DFT results

Q: What does RPBE on r²SCAN geometries give for the recoil ejection of F from the surface of OH/H-terminated Si(100)-(2×1) (one of each per dimer, all OH on the same side of the row) after replacement of 1.7 OH per nm² by F (primary knock-on atom F, 0.66 Å deeper than the outermost atom, 1 F–Si bond to the slab, directed along the normal toward vacuum, 1.18 nm² cell, 0 K) (remark: the same calculation in r2SCAN missed its lab check on differences between elements' cohesive energies)?
A: The ΔE for removal of neutral F to infinity (all atoms frozen) is 5.57 eV.

Q: What does r2SCAN give for the recoil ejection of CH3 from the surface of α-cristobalite SiO2(101) with 4.9 Si-CH3 per nm² (CH3 recoiling as a unit along the outward normal, bound to the surface by 1 C–Si bond, its C initially 0.70 Å below the uppermost atom, 1.63 nm² supercell at 0 K) (remark: not checked against measurements)?
A: The unrelaxed binding energy of CH3 (cost of removal as a neutral unit, all atoms fixed) is 4.49 eV.

Q: What does r2SCAN give for the recoil ejection of Cl from the surface of Si0.5Ge0.5(100)-(2×1), with one H on each dimer atom, then modified (added HCl: 1.6 per nm²) (kick along the outward normal to the Cl atom, which has 1 Cl-Si bond to the surface and is outermost, 1.22 nm² cell at 0 K) (remark: not checked against measurements)?
A: The ΔE for removal of neutral Cl to infinity (all atoms frozen) is 4.13 eV.

Task: estimate the r²SCAN+rVV10 on r²SCAN geometries result for the recoil ejection of Cl from the surface of initially bare monoclinic HfO2(-111), then modified (O replaced by 2 Cl: 0.8 per nm²) (primary knock-on atom Cl, 0.20 Å deeper than the outermost atom, 2 Cl–Hf bonds to the slab, directed along the normal toward vacuum, 1.31 nm² cell, 0 K) (remark: not checked against measurements).
Answer: ΔE for removal of neutral Cl to infinity (all atoms frozen) 5.83 eV